Calculated properties

Within HSE06, Cd$_2$Al$_2$SiGeO$_8$F$_2$ in C2, #5 is found to have a V/N of 11.0 Å3/atom.
Within HSE06, W$_3$Pt$_2$Ni in P4/mmm, #123 (remark: without LO-TO splitting) is found to have a maximum zone-center phonon frequency (no LO-TO splitting) of 224 1/cm.
Within BLYP, La$_2$Pd$_2$Sn in P4/mbm, #127 (on the lattice of U2Pd2Sn) is found to have a near-Fermi-level density of states (DOS, window half-width ≈ 0.2 eV) of 0.612 states/eV per atom.
CFN in I4mm, #107 was studied in SevenNet-0+D3(BJ) (machine-learned potential), where its V/N equals 15.5 Å3/atom.
calcium carbide (CaC$_2$) in P$\bar{1}$, #2 was studied in PBEsol, where its harmonic mean of the directional hole effective masses equals 2.179 m₀.
SnPbMg$_2$Se$_2$Te$_2$ in P3m1, #156 (-2% biaxial strain in the (0001) plane) was studied in PBEsol, where its onset of the high-absorption region (α ≥ 10/μm) equals 1.991 eV, its R(589 nm) equals 39.43 %, its index of refraction at 589 nm equals 4.265, its imaginary part of the refractive index at 589 nm equals 0.667, its index of refraction at 193 nm equals 1.358 and its imaginary part of the refractive index at 193 nm equals 1.971.
IrCuNi$_2$Al$_4$ in R$\bar{3}$m, #166 was studied in PBEsol, where its elastic tensor component C$_{33}$ equals 344.7 GPa, its elastic tensor component C$_{44}$ equals 69.52 GPa, its Poisson's ratio (Hill) equals 0.299, its longitudinal sound velocity v$_l$ (polycrystalline) equals 5.993 km s⁻¹, its shear sound speed (polycrystalline) equals 3.209 km s⁻¹ and its θ$_D$ from elastic constants equals 460.0 K.
Within mBJ, VCoNiSi$_3$ in R3m, #160 is found to have a median optical transition energy E$_{med}$ of 2.325 eV.
Within PBEsol, zinc-blende cadmium sulfide (+2.25% shear strain between [110] and [001]) is found to have a harmonic mean of the directional hole effective masses of 0.291 m₀, a strain energy of 1.026 meV per atom and a stress in shear of 0.592 GPa. Measurements on unstrained CdS (P63mc) find a hole mass of 0.8 m_e (density-of-states).
Ag$_4$In$_3$ in I4/mmm, #139 (at 10 GPa) was studied in PBEsol, where its V/N equals 17.6 Å3/atom.
Fe$_2$PdAl$_2$B$_2$ in Cmmm, #65 (-2.4% biaxial strain in the (001) plane, other dimensions held) was studied in PBEsol (remark: doubtful), where its strain energy equals 19.35 meV per atom.
InAl$_2$BN$_4$ in Cm, #8 was studied in r2SCAN, where its harmonic mean of the directional hole effective masses equals 0.803 m₀.
Fe$_5$Zn in P4/mmm, #123 was studied in PET-OMat-S (machine-learned potential), where its elastic tensor component C$_{44}$ equals 87.81 GPa, its Poisson's ratio (Hill) equals 0.301, its longitudinal sound velocity v$_l$ (polycrystalline) equals 4.736 km s⁻¹, its shear sound speed (polycrystalline) equals 2.525 km s⁻¹ and its θ$_D$ from elastic constants equals 367.6 K.
Mg$_2$ScCd in I4/mmm, #139 was studied in v2-sregTM, where its near-Fermi-level density of states (DOS, window half-width ≈ 0.2 eV) equals 0.482 states/eV per atom.
C$_4$H$_8$N$_2$S$_2$ in C2/c, #15 (at 2 GPa) was studied in PBEsol+D3(BJ), where its m$_e$* equals 1.25 m₀.
BiSbS$_4$ in P$\bar{1}$, #2 was studied in r2SCAN+D3(BJ), where its E − E(Cm ordering) equals 5.179 meV per atom.